DFT (r2SCAN) run on monoclinic HfSi7C8 [Pm] finished: calculated density = 4.449 g/cm3, average distance from each atom to its closest neighbor = 1.896 Å, cell length a = 5.428 Å, lattice parameter b = 3.131 Å, cell length c = 10.35 Å, lattice angle β of the conventional cell = 90.06 °
DFT (LDA) run on TiSn2SSe5 [P3m1] finished: frequency of the lowest Γ-point optical mode (negative values denote imaginary frequencies) = 23.23 cm⁻¹
HSE06@PBE run on tetragonal AgNaHI [P4mm] finished: computed direct band gap = 2.294 eV
DFT-PBE run on tetragonal SrPbHfTiO6 [I-4], (100)-plane biaxial strain: +1% finished: mean atomic volume = 13.4 Å3/atom
GLLB-SC run on monoclinic Y2SiGeO7 [Cm], uniaxial strain ε = -2% along [010] finished: computed direct band gap = 8.052 eV
DFT-PBE run on hexagonal Co2IrNiAs2 [P-62m] finished: largest local spin magnetic moment μ_spin = 0.520 μB
DFT (r2SCAN) run on orthorhombic RbScCoF6 [Imma] finished: magnetic moment per atom = 0.00 μB/atom
hybrid DFT (HSE06) run on orthorhombic HfTi2TaO8 [Imm2], lattice parameters set to HfTi2VO8 values finished: magnetic moment per atom = 0.08 μB/atom